Simulation summary

indium gallium oxide (amorphous, 1 In per 5 Ga), Ga atom (bonded to 4 O at 1.83 to 1.88 Å) (the higher in coupling of 2 such), defect-free, quenched sample 5; HSE06 on r2SCAN geometries (remark: such values missed their lab check; a learned potential made the glass); C_Q (e²qQ/h) of ⁷¹Ga: -11.4 MHz
gallium zinc oxide (amorphous, 5 Ga per 1 Zn), Ga atom (bonded to 4 O; 3.55 Å from the defect) at interstitial H (charge -1; as H on metal; nearest metals Ga at 1.7 Å, Zn at 1.7 Å, Ga at 3.0 Å, Ga at 3.1 Å and Ga at 3.2 Å); HSE06 on r2SCAN geometries (remark: such values missed their lab check; a learned potential made the glass; usually not the lowest form at this charge; includes a lasting rearrangement of the glass); C_Q (e²qQ/h) of ⁷¹Ga: -17.8 MHz
indium gallium oxide (amorphous, 1 In per 2 Ga), Ga atom (bonded to 6 O; to 5 O without the defect; 3.86 Å from the defect) at interstitial H (charge -1; as H on metal; nearest metals Ga at 1.5 Å, Ga at 1.9 Å, Ga at 2.8 Å, In at 3.0 Å and Ga at 3.1 Å); DFT-r2SCAN (remark: such values missed their lab check; a learned potential made the glass; usually not the lowest form at this charge); C_Q (e²qQ/h) of ⁷¹Ga: 7.9 MHz; η (EFG): 0.54
amorphous multicomponent oxide with In, Ga and Zn cations in a mole ratio of 1:4:1, Ga atom (bonded to 5 O; 3.47 Å from the defect) at interstitial H (charge -1; as a hydroxyl; nearest metals Zn at 2.3 Å, Ga at 2.3 Å, In at 2.5 Å, Ga at 2.8 Å and Ga at 3.0 Å); DFT-r2SCAN (remark: such values missed their lab check; a learned potential made the glass; metals trap two of the electrons, and in HSE06 such forms are almost never as stable as charge +1); C_Q (e²qQ/h) of ⁷¹Ga: 9.3 MHz; η (EFG): 0.52
gallium zinc oxide (amorphous, 2 Ga per 1 Zn), Ga atom (bonded to 4 O; 3.48 Å from the defect) at an O vacancy (charge +2; the missing O was bonded to 2 Ga and 2 Zn; nearest metals Ga at 2.1 Å, Zn at 2.2 Å, Ga at 2.4 Å, Ga at 3.5 Å and Zn at 3.5 Å); HSE06 on r2SCAN geometries (remark: such values missed their lab check; a learned potential made the glass; includes a lasting rearrangement of the glass); C_Q (e²qQ/h) of ⁷¹Ga: 13.8 MHz